DFT results

With RPBE-D3//r²SCAN+rVV10, we obtain for H2S/α-cristobalite SiO2(101) with 4.9 Cl nm⁻² (molecular adsorption, coverage 0.61 nm⁻²) (remark: not checked against measurements) a ΔE_ads (negative means binding) of -0.18 eV. With RPBE-D3//r²SCAN+rVV10, we obtain for MeSO3H adsorbed on Si(100)-(2×1), with one OH and one H on each dimer, and every OH on the same side of the row (molecular adsorption, coverage 0.85 nm⁻²) (remark: not checked against measurements; at best metastable, as a reacted form is lower in r2SCAN+rVV10) a ΔE_ads (negative means binding) of -0.74 eV. With ωB97M-V//r²SCAN+rVV10, we obtain for OH adsorbed on amorphous Al2O3 with 7.2 OH per nm² (coverage 0.90 per nm², intact) (remark: not checked against measurements; one small patch, and a learned potential made the glass; the surface is metastable, as it has a lower form; at best metastable, as a reacted form is lower in r2SCAN+rVV10) a ΔE_ads (negative means binding) of -0.70 eV.